Computed values

PBE run on SnSiGeO₆ in P1, triclinic finished: bulk modulus = 30 GPa
SevenNet-l3i5 (machine-learned potential) run on Ta₂AsP in Imm2, orthorhombic finished: bulk modulus = 185 GPa
PET-OMat-S (machine-learned potential) run on Li6Sb2SeS5 in P1 finished: bulk modulus = 20 GPa
PBEsol run on Sc2GaAlN4 in P4/mmm finished: bulk modulus = 221 GPa
SevenNet-l3i5 (machine-learned potential) run on In2Ga4PSb3As2 in Pm finished: bulk modulus = 46 GPa
PET-OMAD-S (machine-learned potential) run on theta-Al₂O₃ finished: bulk modulus = 186 GPa; vs experiment: Al2O3 (phase not stated): bulk modulus 255.07 GPa (298 K, adiabatic)
SevenNet-0 (machine-learned potential) run on NaBiF₄ in R3̄m, rhombohedral finished: bulk modulus = 46 GPa
rigid-ion Morse (force field) run on Zr₃GeO₈ in P2/m, monoclinic finished: bulk modulus = 267 GPa